At the r2SCAN+rVV10 level, the reaction O-AlEt2* + N2H4 → O-AlEt(NHNH2)* + C2H6 (co-reactant's ligand exchange; following O-H* + AlEt3 → O-AlEt2* + C2H6; the grafted Al is bonded to one O and one OH of the surface) on α-cristobalite SiO<sub>2</sub>(101) at a hydroxyl coverage of 4.9 nm⁻² (one OH per silanol Si) (1.63 nm² supercell) (remark: charges from the smooth valence density) shows a Bader charge on the reacting O atom in the transition state of -1.50 e, a Bader charge on the reacting Al atom in the transition state of 2.38 e, a Bader charge on the reacting C atom in the transition state of -0.56 e and a Bader charge on the reacting N atom in the transition state of -1.06 e.
At the transition-state theory with Eckart tunneling on PBE0-D3(BJ)//ωB97X-D3(BJ) level, the gas-phase protolysis NbCp(CO)4 + CH3OH → Nb(CH3O)(CO)4 + CpH (remark: the same calculation in ωB97M-V missed its lab check on rates) shows a decadic logarithm of the reaction rate constant in cm³ per molecule per second at 100 °C in the high-pressure limit of -30.7, a decadic logarithm of the reaction rate constant in cm³ per molecule per second at 200 °C in the high-pressure limit of -27.3, a decadic logarithm of the reaction rate constant in cm³ per molecule per second at 300 °C in the high-pressure limit of -25.0 and a decadic logarithm of the reaction rate constant in cm³ per molecule per second at 400 °C in the high-pressure limit of -23.4.
According to HSE06, substitutional Ga on the Si site near the interface of SiO<sub>2</sub> on the polar faces of Al<sub>0.25</sub>Ga<sub>0.75</sub>N (a-SiO<sub>2</sub>, 1.8 Å from interface 1 on metal-polar Al<sub>0.25</sub>Ga<sub>0.75</sub>N(0001), site with 4 O neighbours) (remark: one site in one model) has a net spin moment of the cell at charge +1 of 0.00 Bohr magnetons, a nearest-neighbor distance of the Ga atom, to O, charge state +1 of 1.741 Å and an IAO charge of the Ga atom, charge state +1 of 1.24 e.
According to GGA-PBEsol, a Nb monomer on Cu(100) (remark: the same calculation in r2SCAN+rVV10 missed its lab check on metal adatoms) has an adatom adsorption energy, E<sub>ads</sub> = E(slab+atom) − E(slab) − E(atom) of -4.395 eV.
At the level of a mean-field microkinetic model on optB88-vdW//rev-vdW-DF2 (worse than guessing on published processes), thermal ALD of CoSi2 on Co/Si-terminated CoSi2(110) from Co(EtCp)2, then SiH2I2 (doses: 10 Pa for 2 s then 100 Pa for 10 s, with 5 s purges) (remark: this model missed its lab check; growth from the precursor alone may be false; the model has no sink for the precursor's carbon, so any that stays limits growth; no growth of CoSi2, with solid C favoured; that may be false, as this functional puts deposition too far uphill) shows a net growth per cycle (GPC) of Co at 200 °C of 0.00 atoms/nm², a net growth per cycle (GPC) of Si at 200 °C of 0.00 atoms/nm², a net growth per cycle (GPC) of Co at 400 °C of 0.00 atoms/nm² and a net growth per cycle (GPC) of Si at 400 °C of 0.00 atoms/nm².
According to harmonic transition-state theory on RPBE//rev-vdW-DF2, the reaction Ru(chd)(CO)3* → Ru(cyclo[CH2CHCHCHCHCH])(CO)3* + H* on Ru(10-11) (chd: 1,3-cyclohexadiene) (remark: an adsorbate's ring lies on the surface, and has nearly left its metal) has a common logarithm of the rate constant of the back reaction in s⁻¹ per site, at 300 °C and unit coverages of 2.9.
At the DD-PBE0 on HSE06 geometries level, the germanium–aluminum complex (Ge<sub>Zr</sub>–Al<sub>Zr</sub>) in monoclinic O<sub>2</sub>Zr (charge 0, spin 1/2, about C1 symmetry, nucleus: O with 1 Al at 1.96 Å and 2 Zr at 2.02 to 2.04 Å, 2.5 Å from the atom with the most spin) (remark: a lower, rearranged state exists) shows an isotropic hyperfine interaction with the oxygen-17 nucleus of -8.24 MHz, an electron–nuclear dipolar coupling constant T for ¹⁷O (A∥ = A<sub>iso</sub> + 2T) of -8.20 MHz, a ¹⁷O quadrupole coupling constant of -0.69 MHz and a site spin magnetisation (Voronoi-cell integration) of 0.045 electrons.
According to binary-encounter-Bethe (BEB) theory on G0W0 levels//ωB97X-D3(BJ), gaseous PtOCl (name: chlorooxoplatinum) (remark: not checked against measurements; a ground state's spin is unsure; spin-contaminated) has a maximum total electron ionization cross section σ<sub>max</sub> of 10.5 Å² and an electron energy at the ionization cross section maximum of 80 eV.
According to r2SCAN+rVV10, the band of the N-H stretch of NH bonded to two Si (one mode per cell) at the reacting site before the step N-H* + Hf(NMe2)4 → N-Hf(NMe2)3* + HNMe2 on a-Si<sub>3</sub>N<sub>4</sub> with 4.3 NH<sub>2</sub> sites/nm² and 4.3 NH sites/nm² (cell area 1.2 nm²) (remark: not checked against measurements; one small patch, and a learned potential made the glass) has an I<sub>IR</sub> per cell (E ⊥ surface) of 4.8 km/mol.
At the HISS level, interstitial-type N defect near the boundary of a SiO<sub>2</sub> layer on Si<sub>3</sub>N<sub>4</sub> (depth of 1.7 Å in amorphous SiO<sub>2</sub> from interface 1, 3 Si neighbor(s) in charge state +1, 2 Si neighbor(s) in charge state -3) (remark: one site in one model; a metastable level in HSE06; includes a wider rearrangement of the stack; the defect moves or rebonds away from this site; not converged with the cell's size; its depth differs with its charge; the same calculation in HSE06 missed its lab check) shows an ε(-1/-2) − E<sub>VBM</sub>, a-Si<sub>3</sub>N<sub>4</sub> of 2.21 eV and an ε(-2/-3) − E<sub>VBM</sub>, a-Si<sub>3</sub>N<sub>4</sub> of 2.35 eV.
According to rev-vdW-DF2, an ordered monolayer of the carboxylic acid C3H6O2 (R-COOH → RCOO* + H*, R = ethyl, H* on a surface anion) on bare AlN(10-10) surface (Γ = 4.32 molecules nm⁻², 2/cell) has a number of adsorbate–surface bonds averaged over the molecules of 1.5 per molecule and a mean d(O_mol–Al_surf) of 1.84 Å.
According to LC-ωPBE-D3(BJ)/SMD//B3LYP-D4, Si-Ge bond breaking by F⁻(aq) in SiGe modeled as a Si(SiH<sub>3</sub>)<sub>2</sub>(OH)-GeH<sub>3</sub> cluster (3 additional explicit water molecules, 1 M etchant, associative mechanism) (remark: this method missed its lab check; no saddle was found, so a constrained structure stands in for it) has a Gibbs free energy of TS2 (Si–Ge bond cleavage) relative to the separated reactants at 25 °C of 45.4 kJ/mol.